First-principles data

compound, space group, theory, remark, result
Pt7Ni3, P4/mmm, r²SCAN, the magnetic order is undecided, maximum local magnetic moment 1.06 μ_B; magnetization 0.00 T; unsigned degree of spin polarisation at EF 0.00 %; energetic preference for ferromagnetism over the lowest-lying alternative ordering -2 meV per magnetic atom
Gd12Ta3VO28, C2/m, r²SCAN, the magnetic order is undecided, maximum local magnetic moment 6.88 μ_B; magnetization 0.00 T; energetic preference for ferromagnetism over the lowest-lying alternative ordering -3 meV per magnetic atom
CePd2Al, Pnma, r²SCAN, -, maximum local magnetic moment 0.93 μ_B; magnetization 0.00 T; unsigned degree of spin polarisation at EF 0.00 %; energetic preference for ferromagnetism over the lowest-lying alternative ordering -23 meV per magnetic atom
Cr3Zn4P8O28Se, P1, r²SCAN+U, the magnetic order is undecided, maximum local magnetic moment 3.07 μ_B; magnetization 0.09 T; energetic preference for ferromagnetism over the lowest-lying alternative ordering 0.0 meV per magnetic atom